DFT results

| crystal | symmetry | system | theory | remark | result |
|---|---|---|---|---|---|
| Sc4ZrAu5 | P4/m | - | DFT (r2SCAN) | - | V/N 19.4 A^3/atom |
| LuGaO3 | P63cm | (11-20) surface | DFT (r2SCAN) | - | surface energy 1.03 J/m2 |
| NaCaGa₃P₄ | Pmm2, No. 25 | temperature: 300 | Boltzmann equation in PET-MAD, on a structure that the potential relaxed and DFT didn't | - | relative coherence contribution to the lattice thermal conductivity at room temperature (BTE, machine-learned potential) 1.89 %; MLIP-BTE ratio of four-phonon to total scattering for heat-conducting modes at room temperature 4.7 %; mean free path above which phonons carry half of the heat at room temperature (Boltzmann transport, machine-learned potential) 49.2 nm; lattice thermal conductivity along the a axis at room temperature from the Boltzmann transport equation with a machine learning interatomic potential 9.25 W m⁻¹ K⁻¹; κ_ph,b (300 K, MLIP + BTE) 8.41 W m⁻¹ K⁻¹; c-axis κ_lat at room temperature from Boltzmann transport with a machine-learned force field 4.51 W m⁻¹ K⁻¹ |
| RuBeGe | P4/nmm, No. 129 | - | DFT (r2SCAN) | - | volumetric mass density 8.14 g/cm³; cohesive energy per atom 4.82 eV/atom; Fermi-level density of states 0.075 per eV per atom |
| Ba2OsO6 | Fm-3m | - | DFT (r2SCAN) | - | magnetic moment per atom 0.00 μ_B/atom |
| Cs₂Pd₃PtSe₆ | R3̄m, No. 166 | - | r²SCAN+rVV10 | - | magnetic moment per atom 0.00 μ_B/atom |
| GeSi2 | Pmma | temperature: 300 | Boltzmann equation in PET-MAD, on a structure that the potential relaxed and DFT didn't | - | MLIP-BTE ⟨κ_lat⟩ at room temperature 42.86 W m⁻¹ K⁻¹; lattice thermal conductivity (LTC) along the highest-LTC direction, MLFF-based BTE, 300 K 53.65 W m⁻¹ K⁻¹; κ_L along the lowest-κ direction at room temperature (MLIP, BTE) 22.74 W m⁻¹ K⁻¹; ratio of κ_L along the most conductive direction to that along the least conductive at room temperature (Boltzmann transport, ML interatomic potential) 2.36; isotropic average of κ_l at room temperature in the absence of isotopic disorder (MLFF-based Boltzmann transport calculation) 47.29 W m⁻¹ K⁻¹; avg. phonon linewidth/frequency (300 K, BTE, ML potential) 0.32 % |
| BaAl₃ | P6₃/mmc, No. 194 | - | DFT (r2SCAN) | - | volumetric mass density 3.30 g/cm³; energy relative to competing phases 84 meV per atom; cohesive energy per atom 3.41 eV/atom; Fermi-level density of states 0.82 per eV per atom |
| TaNbN2 | P-6 | (10-11) surface | DFT (r2SCAN) | - | surface energy 2.88 J/m2 |
| Mg₂IrTcO₆ | Pc, No. 7 | u: 4.0, double counting: following, bands: r2scan, kelvin: 600 | r²SCAN+DMFT at 600 K with U = 4 eV, paramagnetic, with an assumed rate for phonons | with mostly assumed scattering | paramagnetic-state electrical resistivity at 600 K from dynamical mean-field theory 317 μΩ-cm; paramagnetic DMFT Seebeck coefficient at 600 K 31 uV/K |
| Tl₂Ag₂HgZn₃As₄Se₁₂ | C2, No. 5 | - | DFT (r2SCAN) | - | bulk elastic modulus 30 GPa |
| Ga2SnSe3 | P63mc | - | hybrid DFT (HSE06) | - | theoretical min. direct gap 1.57 eV; theoretical E_gap with SO coupling 1.38 eV |